Calculated properties

Within rev-vdW-DF2, the reaction Ru(CH3NC(CH3)NCH2)(Me-amd)(CO)2* → Ru(Me-amd)(CO)2* + CH3NC(CH3)NCH2* on Ru/Si-terminated CsCl-type RuSi(110) (Me-amd: N,N'-dimethylacetamidinate) (remark: this method puts whole depositions too far uphill) is found to have a reaction energy relative to isolated adsorbed species, without coadsorbate interactions of -0.80 eV.
the carbon-depositing step CNH2* → NH2* + C* on the (321) face of molybdenum was studied in RPBE//rev-vdW-DF2 (remark: not checked against measurements), where its reaction energy relative to isolated adsorbed species, without coadsorbate interactions equals -1.16 eV.
Within r²SCAN+rVV10//rev-vdW-DF2, the elementary step CHCHCO* + O* → CCHCO* + OH* on Rh(111) (remark: not checked against measurements; the slab's lower magnetic state isn't used) is found to have a reaction energy relative to isolated adsorbed species, without coadsorbate interactions of 0.20 eV.
The reaction O-H* + SiMe3(NEt2) → O-SiMe3* + HNEt2 (SiMe3(NEt2) = (diethylamino)trimethylsilane) on methylated amorphous SiO2 (a model of SiOCH), with 2.8 Si-CH3 and 1.4 OH per nm² (1.45 nm² cell) was studied in optB88-vdW//r²SCAN+rVV10 (remark: not checked against measurements; one patch of a glass that a learned potential made; the slab may have a lower form), where its ΔE, separated reactants → adsorbed products equals -1.72 eV, its ΔEr for non-interacting reactants going to non-interacting products equals -1.09 eV and its by-product desorption energy equals 0.63 eV.
Within RPBE//rev-vdW-DF2, the elementary step SiCl2F* + * → SiCl2* + F* on Mo5Si3(110) with Si termination (remark: not checked against measurements) is found to have a reaction energy relative to isolated adsorbed species, without coadsorbate interactions of -0.14 eV.
Within optB88-vdW//r²SCAN+rVV10, the reaction O-H* + Hf(NMe2)4 → O-Hf(NMe2)3* + HNMe2 (Hf(NMe2)4 = tetrakis(dimethylamido)hafnium) at a full inhibitor layer of bis(dimethylamino)dimethylsilane (bound by SiMe2(NMe2)2 + H* → SiC4H12N* + C2H7N; 1.4 per nm²) on model native oxide of Cu: Cu2O(100), bridging OH coverage 5.6 per nm² (1.43 nm² surface unit cell) (remark: not checked against measurements) is found to have a ΔE, separated reactants → adsorbed products of -1.58 eV and a ΔEr for non-interacting reactants going to non-interacting products of -1.03 eV.
CF3C(O)CC(CF3)O(a) → CF2C(O)CC(CF3)O(a) + F(a) on the Cu(111) facet was studied in RPBE//rev-vdW-DF2 (remark: not checked against measurements), where its reaction energy relative to isolated adsorbed species, without coadsorbate interactions equals 0.94 eV.
the reaction Co(CH2CHCH2)(CO)3* + H* → Co(CO)3* + CH3CHCH2* on Al/Co-terminated CoAl(110) was studied in optB88-vdW//rev-vdW-DF2 (remark: this method puts whole depositions too far uphill), where its reaction energy relative to isolated adsorbed species, without coadsorbate interactions equals -2.79 eV.
Within r²SCAN+rVV10//rev-vdW-DF2, the SiF3CH3* fragmentation step giving CH3* + SiF3* on an W(110) slab (remark: not checked against measurements) is found to have a reaction energy relative to isolated adsorbed species, without coadsorbate interactions of -1.38 eV.
NO* + * → N* + O* on Ru(10-15), with * a surface site was studied in rev-vdW-DF2 (remark: not checked against measurements), where its reaction energy relative to isolated adsorbed species, without coadsorbate interactions equals -2.07 eV.
The reaction [CHO2]* + Mo(CO)6 → [CHO2]Mo(CO)5* + CO at a full inhibitor layer of HCOOH (bound by HCOOH + NH2* → CHO2* + NH3; 4.3 per nm²) on amorphous Si3N4 with 4.3 NH2 and 4.3 NH per 100 Å² of surface (1.16 nm² surface unit cell) was studied in ωB97M-V//r²SCAN+rVV10 (remark: not checked against measurements; its edge-sharing tetrahedra may be unusually reactive; one patch of a glass that a learned potential made; the slab has a lower form), where its ΔE, separated reactants → adsorbed products equals 0.12 eV.
Within r²SCAN+rVV10//rev-vdW-DF2, the reaction NbHCp2* → NbH(Cp)* + (Cp)* on Si-terminated NbSi2(10-12) (remark: this method puts whole depositions too far uphill) is found to have a reaction energy relative to isolated adsorbed species, without coadsorbate interactions of -1.27 eV.
Within optB88-vdW//rev-vdW-DF2, the reaction AlH(CH3)2Cl* + Ir(CO)3* → Ir(CH3)(CO)3* + AlH(CH3)Cl* on Al/Ir-terminated IrAl(110) (remark: this method puts whole depositions too far uphill; a bond is so stretched that an adsorbate may be little more than its pieces) is found to have a reaction energy relative to isolated adsorbed species, without coadsorbate interactions of -0.22 eV.
Within rev-vdW-DF2, the SiBrCH3(a) → SiCH3(a) + Br(a) step on the C49-TiSi2(021) slab terminated by Si (bulk cell with a < c < b) (remark: not checked against measurements) is found to have a reaction energy relative to isolated adsorbed species, without coadsorbate interactions of -0.72 eV.
Within RPBE//rev-vdW-DF2, CH3N(C)CH2CNCH(a) → CH3N(C)CH2CNC(a) + H(a) on the Ni(111) facet (remark: not checked against measurements) is found to have a reaction energy relative to isolated adsorbed species, without coadsorbate interactions of -0.15 eV.
Within optB88-vdW//rev-vdW-DF2, acetylacetonate release CoO(acac)* → CoO* + acac* on cobalt (0001) (acac: acetylacetonate) (remark: this method puts whole depositions too far uphill) is found to have a reaction energy relative to isolated adsorbed species, without coadsorbate interactions of 0.54 eV.
Within r²SCAN+rVV10//rev-vdW-DF2, the reaction Ti(N(CH3)2)2(C2H5)Cl* + H* → Ti(N(CH3)2)2Cl* + C2H6* on Al-terminated Al3Ti(110) (remark: this method puts whole depositions too far uphill) is found to have a reaction energy relative to isolated adsorbed species, without coadsorbate interactions of -0.68 eV.
Within rev-vdW-DF2, the reaction Ir(cyclo[CCH2CH2CHCHCH2CH2CH])(Cp)* → Ir(Cp)* + cyclo[CCH2CH2CHCHCH2CH2CH]* on Ir(211) (remark: this method puts whole depositions too far uphill) is found to have a reaction energy relative to isolated adsorbed species, without coadsorbate interactions of -0.75 eV.
The reaction H* + H* → H2(g) (recombinative desorption) at neighbouring atoms of two dimers in one row (Si-H and Si-H) on otherwise clean Si(001)-(2×1) with the first atom dimerised to one Ga atom (surface cell area 2.36 nm²) was studied in HSE06-D3(BJ)//r²SCAN+rVV10 (remark: not checked against measurements; a bare dimer is flat rather than buckled in some state), where its reaction energy to the separated products equals 2.06 eV and its reaction energy ΔE before by-product desorption, products adsorbed equals 2.13 eV.
The reaction Mo(NtBu)2(NMe2)2 → Mo(NtBu)2(NMe2)* + NMe2* (Mo(NtBu)2(NMe2)2 = bis(tert-butylimido)bis(dimethylamido)molybdenum) on amorphous TiO2 with 4.1 OH per nm² (1.46 nm² cell) was studied in HSE06-D3(BJ)//r²SCAN+rVV10 (remark: not checked against measurements; one patch of a glass that a learned potential made), where its ΔE, separated reactants → adsorbed products equals -1.74 eV.
The ligand transfer F* + AlCl(CH3)2 → Cl* + AlF(CH3)2, which hands Cl to a top Ga atom (originally bonded to 3 F and 2 O; already with 2 Cl in place of as many F) on fluorinated β-Ga2O3(010), with 11.6 F per nm² (1.37 nm² cell) was studied in r²SCAN+rVV10 (remark: not checked against measurements; other bonds change too; the surface is metastable, as it has a lower form), where its final-state energy before desorption, relative to the separated reactants equals -1.81 eV.
Within r²SCAN+rVV10, the reaction Si-H* + Hf(NEtMe)4 → Si-Hf(NEtMe)3* + HNEtMe (Hf(NEtMe)4 = tetrakis(ethylmethylamido)hafnium) on H-terminated Si(100)-(2×1), one H per surface dimer atom (1.18 nm² surface unit cell) (remark: not checked against measurements) is found to have a ΔE, separated reactants → adsorbed products of -0.51 eV, a ΔEr for non-interacting reactants going to non-interacting products of -0.22 eV and a by-product desorption energy of 0.29 eV.
The reaction Ru(chd)(CO)3 → RuC9H8O3* (in which its C bonds to the surface's O; Ru(chd)(CO)3 = tricarbonyl(1,3-cyclohexadiene)ruthenium) on hydroxylated m-ZrO2(-111) slab carrying 4.5 bridging OH per nm² (1.33 nm² surface unit cell) was studied in r²SCAN+rVV10 (remark: not checked against measurements), where its ΔE, separated reactants → adsorbed products equals -0.57 eV.
the reaction cyclo[CH2CH2CH2CH2CHCH]* → cyclo[CH2CH2CH2CHCHCH]* + H* on Si-terminated TiSi(210) (axes b < c < a) was studied in rev-vdW-DF2 (remark: not checked against measurements), where its reaction energy relative to isolated adsorbed species, without coadsorbate interactions equals 0.21 eV.